optB88-vdW run on WSTe (Pm), sheet, 1 layer finished: harmonic mean of the directional hole effective masses = 0.443 m0
rev-vdW-DF2 run on stibnite Sb2S3 (Pnma) finished: harmonic mean of the directional hole effective masses = 0.905 m0
r2SCAN run on WSeO6 (R-3) finished: harmonic mean of the directional hole effective masses = 2.265 m0, ΔH_mix relative to WO3 (R-3c) and SeO3 (R-3c) = -10.54 meV/atom
r2SCAN run on Po2SO3 (Pn-3m) finished: harmonic mean of the directional hole effective masses = 0.915 m0
PBEsol run on Lu2MoO6 (I-42m) (remark: doubtful) finished: harmonic mean of the directional hole effective masses = 2.079 m0
PBEsol run on InAl4P5 (I-4) finished: harmonic mean of the directional hole effective masses = 0.319 m0, Voigt–Reuss–Hill shear modulus = 42.75 GPa, Young's modulus E in the Hill approximation = 109.4 GPa, elastic stiffness coefficient c11 = 130.7 GPa, elastic stiffness coefficient c12 = 53.79 GPa
r2SCAN run on ZnCaO2 (Pnma) (remark: doubtful) finished: harmonic mean of the directional hole effective masses = 1.330 m0
rev-vdW-DF2 run on SnGeS2Se2 (P21/m) finished: harmonic mean of the directional hole effective masses = 0.551 m0
LDA run on GeO (Imm2), 2D sheet, 4 ML finished: harmonic mean of the directional hole effective masses = 2.407 m0
TASK run on Al4GaSb5 (I-4m2) finished: harmonic mean of the directional hole effective masses = 0.200 m0
r2SCAN run on Bi3Ca3As2PSe2S (P1) finished: harmonic mean of the directional hole effective masses = 0.467 m0, Voigt–Reuss–Hill shear modulus = 33.69 GPa, Young's modulus E in the Hill approximation = 83.44 GPa, ΔH_mix relative to Ca3Bi3As2PS3 (Cm) and Ca3Bi3As2PSe3 (Cm) = 2.133 meV/atom, Poisson's ratio (Hill) = 0.238, longitudinal wave speed cL in a polycrystal = 4.093 km/s
rev-vdW-DF2 run on SnPbTe2 (Amm2), 2D sheet, 2 ML finished: harmonic mean of the directional hole effective masses = 0.113 m0
PBEsol run on Al3B2As5 (Imm2) finished: harmonic mean of the directional hole effective masses = 0.211 m0, Voigt–Reuss–Hill shear modulus = 56.08 GPa, Young's modulus E in the Hill approximation = 139.3 GPa, Poisson's ratio (Hill) = 0.242, Vickers hardness (empirical model) = 8.469 GPa
r2SCAN run on WIn3O3F3 (R3) finished: harmonic mean of the directional hole effective masses = 1.171 m0, median optical transition energy = 4.379 eV
TASK run on ZrSe2 (P6_3mc), 2D sheet, 3 ML finished: harmonic mean of the directional hole effective masses = 0.228 m0
rVV10 run on CrSeI (P2_1/m), 2D sheet, 1 layer thick (remark: doubtful) finished: harmonic mean of the directional hole effective masses = 1.399 m0
rVV10 run on SiGe3S8 (P1) (remark: doubtful) finished: harmonic mean of the directional hole effective masses = 1.417 m0
r2SCAN run on Mg2SrF6 (P-31m) finished: harmonic mean of the directional hole effective masses = 5.736 m0
LMBJ run on GaAl2In2P4As (Imm2) finished: harmonic mean of the directional hole effective masses = 0.393 m0
PBEsol run on MgRa2F6 (I4/mmm) (remark: doubtful) finished: harmonic mean of the directional hole effective masses = 2.999 m0
r2SCAN run on LiNa2PSe4 (I-4) finished: harmonic mean of the directional hole effective masses = 0.954 m0
PBEsol run on TiO2 (C2/c) (remark: doubtful) finished: harmonic mean of the directional hole effective masses = 2.365 m0 [observed: TiO2 (anatase, I41/amd): hole mass 0.8 m_e (298 K)]
SG4 run on CaPdO3 (Cmcm) finished: harmonic mean of the directional hole effective masses = 2.147 m0, Voigt–Reuss–Hill shear modulus = 76.69 GPa, Young's modulus E in the Hill approximation = 197.6 GPa, Poisson's ratio (Hill) = 0.288, longitudinal wave speed cL in a polycrystal = 6.657 km/s, vt (polycrystal) = 3.630 km/s
MS-PBEl run on Sc2YN3 (P4/nmm) finished: harmonic mean of the directional hole effective masses = 0.359 m0